First-principles data

## MgLa2Au3Ga4 in P-4m2
HISS results
electronic density of states near the Fermi level (within about 0.4 eV): 0.391 states/eV per atom

## TlFeBr3 in Pnma, (0 1 0) facet, slab thickness = 7.6 Å
HISS results
theoretical band gap: 4.2 eV

## La2NBi in P4/nmm, (1 0 0) facet, slab thickness = 7.2 Å
HSE06 results
remark: doubtful: it includes the strain energy of another functional's geometry
surface energy: 0.9 J/m2

## BaMg6Sn2 in P4/mmm, neutral V_{Sn}, 36-atom supercell, referenced to the pure elements
r2SCAN+SOC results
E_f: 1.6 eV